Computed values

r2SCAN with spin–orbit coupling run on B2CRh2Th (space group I4/mmm, tetragonal), mobile electrons (remark: The undoped crystal's own electrons and holes change the coefficient by 10 μV/K or more up to 10²¹ per cm³ at 300 K, up to 10²¹ at 600 K and up to 10²¹ at 900 K, and the second set's often at heavier doping and lower temperature too. Those values, of which some even have their sign reversed, hang on the overlap, and on giving electrons and holes the same relaxation time. r2SCAN can close a real gap) finished: maximum PF/τ at 300 K = 0.27 ×10¹⁰ W/(m K² s), maximum PF/τ at 600 K = 0.37 ×10¹⁰ W/(m K² s), maximum PF/τ at 900 K = 0.35 ×10¹⁰ W/(m K² s)